Calculated properties

1. ordered K₁.₅Na₀.₅O (P4/nmm): HSE06 magnetic moment 0.00 μ_B/atom
2. ordered Cs₂ZnTe₀.₅S₁.₅ (Pmc2₁): HSEsol magnetic moment 0.00 μ_B/atom
3. Rb₂NiF₆ (Fm3̄m): PBE magnetic moment 0.00 μ_B/atom
4. LiTaSe2 (P-6m2): r2SCAN magnetic moment 0.00 μ_B/atom